Simulation summary

Formula; Case; Theory; Remark; Result
Se vacancy with added 2 F near the interface of amorphous Al2O3 on monolayer WSe2; interface 1, 1.6 Å deep in the monolayer WSe2; r2SCAN+rVV10; "one site in one model; the passivant doesn't stay bonded at the defect; includes a wider rearrangement of the stack; the same calculation in HSE06 missed its lab check"; E(-1/-3) − Ev, 1L-WSe2 1.33 eV
O vacancy near the interface of amorphous HfO2 on monolayer WSe2; 4.6 Å deep in the a-HfO2 layer measured from interface 1, bonded to 4 Hf; TASK; "one site in one model; one charge is only metastable; a lower structure may be missing; the same calculation in HSE06 missed its lab check"; "E(+2/+1) − Ev, 1L-WSe2 2.09 eV; E(+2/0) − Ev, 1L-WSe2 1.85 eV"